{"compound": "rubidium calcium osmium oxide RbCaOsO4", "space_group": "P4/nmm", "method": "r2SCAN", "net spin moment [μB/atom]": 0.00}
{"compound": "KMn4AsS3", "space_group": "P4/mmm", "method": "r2SCAN", "net spin moment [μB/atom]": 0.00}
{"compound": "Ca3BeSiN4", "space_group": "C2", "method": "r2SCAN", "net spin moment [μB/atom]": 0.00}
{"compound": "sodium iron molybdenum oxide NaFe2Mo3O12", "space_group": "P-1", "method": "r2SCAN+U", "net spin moment [μB/atom]": 0.00}
{"compound": "beryllium chromium oxide BeCrO2", "space_group": "P42/mmc", "method": "r2SCAN+U", "net spin moment [μB/atom]": 0.00}
{"compound": "calcium chloride CaCl2", "space_group": "Fm-3m", "method": "HSE06", "net spin moment [μB/atom]": 0.00}
{"compound": "manganese tungsten bromide MnWBr4", "space_group": "C2", "method": "r2SCAN+U+rVV10", "net spin moment [μB/atom]": 0.00}
{"compound": "hafnium tantalum germanide HfTa3Ge2", "space_group": "P4mm", "method": "PBE", "net spin moment [μB/atom]": 0.00}
{"compound": "Zn-Al compound Zn2Al", "space_group": "P-3m1", "method": "r2SCAN", "net spin moment [μB/atom]": 0.00}
{"compound": "HoO(OH)", "space_group": "Pmn21", "method": "r2SCAN", "remark": "4f moments left out", "net spin moment [μB/atom]": 0.00}
{"compound": "FeWCl5", "space_group": "C2/m", "method": "r2SCAN+U+rVV10", "net spin moment [μB/atom]": 0.00}
{"compound": "VOF2·H2O", "space_group": "Cm", "method": "r2SCAN+rVV10", "net spin moment [μB/atom]": 0.00}
{"compound": "BaSbO2Cl", "space_group": "Cmcm", "method": "PBE", "net spin moment [μB/atom]": 0.00}
{"compound": "lanthanum platinum cadmium hydride La2Pt2CdH5", "space_group": "P4/mbm", "method": "r2SCAN+D4", "net spin moment [μB/atom]": 0.00}
{"compound": "AgAlSi2O6", "space_group": "Fmm2", "method": "r2SCAN", "net spin moment [μB/atom]": 0.00}
{"compound": "lithium iridium oxide Li4IrO5", "space_group": "C2/c", "method": "r2SCAN", "net spin moment [μB/atom]": 0.00}
{"compound": "cesium actinium chloride Cs3Ac2Cl9", "space_group": "P321", "method": "PBE", "net spin moment [μB/atom]": 0.00}
{"compound": "Ni2PtO6", "space_group": "P-31m", "method": "r2SCAN+rVV10", "net spin moment [μB/atom]": 0.00}
{"compound": "lithium nickel iron oxide LiNiFe3O6", "space_group": "C2", "method": "r2SCAN+U", "net spin moment [μB/atom]": 1.18}
{"compound": "S8O", "space_group": "P-1", "method": "rev-vdW-DF2", "net spin moment [μB/atom]": 0.00}
{"compound": "sodium palladium hydride Na2PdH6", "space_group": "P-3m1", "method": "r2SCAN", "net spin moment [μB/atom]": 0.00}
{"compound": "KOsO2F2", "space_group": "P4/mbm", "method": "r2SCAN+rVV10", "net spin moment [μB/atom]": 0.00}
{"compound": "forsterite (Mg2SiO4)", "method": "r2SCAN", "net spin moment [μB/atom]": 0.00}
{"compound": "manganese tin hydride Mn3SnH", "space_group": "Pm-3m", "method": "r2SCAN", "net spin moment [μB/atom]": 0.00}